Simulation summary

Compound, System, Functional, Remark, Result
gaseous InCl2(NEt2), name: dichloro(diethylamido)indium, ωB97M-V//ωB97X-D3(BJ), -, E(anion//anion) − E(anion//neutral) -1.45 eV
gaseous Sn(O)Me, name: methyloxotin, ωB97M-V//ωB97X-D3(BJ), -, E(anion//anion) − E(anion//neutral) -0.09 eV
gaseous WF5(NHtBu), name: (tert-butylamido)pentafluorotungsten, ωB97M-V//ωB97X-D3(BJ), -, E(anion//anion) − E(anion//neutral) -0.43 eV
gaseous ICl2, name: iodine dichloride, ωB97M-V//ωB97X-D3(BJ), -, E(anion//anion) − E(anion//neutral) -0.86 eV
gaseous Rh(CO)(PH3), name: carbonyl(phosphine)rhodium, ωB97M-V//ωB97X-D3(BJ), -, E(anion//anion) − E(anion//neutral) -0.33 eV
gaseous Sn(O)H, name: hydridooxotin, ωB97M-V//ωB97X-D3(BJ), -, E(anion//anion) − E(anion//neutral) -0.14 eV
gaseous ZrClBr2, name: dibromochlorozirconium, ωB97M-V//ωB97X-D3(BJ), a ground state's spin is unsure, E(anion//anion) − E(anion//neutral) -0.12 eV
gaseous AsClBr, name: bromochloroarsenic, ωB97M-V//ωB97X-D3(BJ), a ground state's spin is unsure, E(anion//anion) − E(anion//neutral) -0.20 eV
gaseous Os(OH)2, name: dihydroxoosmium, ωB97M-V//ωB97X-D3(BJ), a ground state's spin is unsure, E(anion//anion) − E(anion//neutral) -0.55 eV
gaseous Ir(iPr-amd), "name: (N,N'-diisopropylacetamidinato)iridium", ωB97M-V//ωB97X-D3(BJ), a ground state's spin is unsure, "anion relaxation energy, E(rearranged minimum) − E(neutral geometry) -0.33 eV"
gaseous OsO2F, name: fluorodioxoosmium, ωB97M-V//ωB97X-D3(BJ), -, E(anion//anion) − E(anion//neutral) -0.27 eV
gaseous Ni(OH)(Me-amd), "name: (N,N'-dimethylacetamidinato)(hydroxo)nickel", ωB97M-V//ωB97X-D3(BJ), -, E(anion//anion) − E(anion//neutral) -0.34 eV
gaseous NiCl2(NH3), name: amminedichloronickel, ωB97M-V//ωB97X-D3(BJ), -, E(anion//anion) − E(anion//neutral) -0.08 eV
gaseous IrCl(PF3), name: chloro(trifluorophosphine)iridium, ωB97M-V//ωB97X-D3(BJ), -, E(anion//anion) − E(anion//neutral) -0.27 eV
gaseous WCl5(OiPr), name: pentachloro(isopropoxo)tungsten, ωB97M-V//ωB97X-D3(BJ), -, E(anion//anion) − E(anion//neutral) -0.26 eV
gaseous La(NH2), name: amidolanthanum, ωB97M-V//ωB97X-D3(BJ), -, E(anion//anion) − E(anion//neutral) -0.01 eV
gaseous Ti(CH2SiMe3)Cl3, name: trichloro(trimethylsilylmethyl)titanium, ωB97M-V//ωB97X-D3(BJ), -, E(anion//anion) − E(anion//neutral) -0.58 eV
gaseous NiCl2(thf), name: dichloro(tetrahydrofuran)nickel, ωB97M-V//ωB97X-D3(BJ), -, E(anion//anion) − E(anion//neutral) -0.25 eV
gaseous MoCl2Br3, name: tribromodichloromolybdenum, ωB97M-V//ωB97X-D3(BJ), -, E(anion//anion) − E(anion//neutral) -0.67 eV
gaseous SbI2, name: antimony diiodide, ωB97M-V//ωB97X-D3(BJ), a ground state's spin is unsure, E(anion//anion) − E(anion//neutral) -0.15 eV
gaseous TiCpCl, name: chloro(cyclopentadienyl)titanium, ωB97M-V//ωB97X-D3(BJ), a ground state's spin is unsure, E(anion//anion) − E(anion//neutral) -0.05 eV
gaseous FeH(CO)2, name: dicarbonylhydridoiron, ωB97M-V//ωB97X-D3(BJ), a ground state's spin is unsure; spin-contaminated, E(anion//anion) − E(anion//neutral) -0.44 eV
gaseous Fe(C6H6), name: (benzene)iron, ωB97M-V//ωB97X-D3(BJ), spin-contaminated; a ground state's spin is unsure, E(anion//anion) − E(anion//neutral) -0.03 eV
gaseous RuF(CO)2, name: dicarbonylfluororuthenium, ωB97M-V//ωB97X-D3(BJ), -, E(anion//anion) − E(anion//neutral) -0.17 eV